DFT results

Compound & System & Method & Remark & Quadrupole coupling C_Q of ⁶⁷Zn [MHz] \\
\hline
amorphous InGaZnO4 & Zn atom (bonded to 4 O; 3.22 Å from the defect) at interstitial H (charge -1; as a hydroxyl; nearest metals Ga at 2.5 Å, Ga at 2.7 Å, In at 2.8 Å, Ga at 3.2 Å and Zn at 3.2 Å) & LAK on r2SCAN geometries & such values missed their lab check; a learned potential made the glass; it may ionize in a larger cell; metals trap two of the electrons, and in HSE06 such forms are almost never as stable as charge +1; includes a lasting rearrangement of the glass & 35.5 \\